Simulation summary

Pd2Al3 (P-3m1) | r2SCAN + defect scattering theory (remark: not checked against measurements) | residual resistivity per at.% of excess Pd (dilute limit, with interstitial Pd as the compensating defect) 11.5 μΩ cm | residual resistivity per at.% of excess Al (dilute limit, with Al on Pd's site as the compensating defect) 7.89 μΩ cm
palladium monosilicide (PdSi) (Pnma) | RPBE + defect scattering theory (remark: not checked against measurements) | residual resistivity per at.% of excess Pd (dilute limit, with Si vacancy as the compensating defect) 33.6 μΩ cm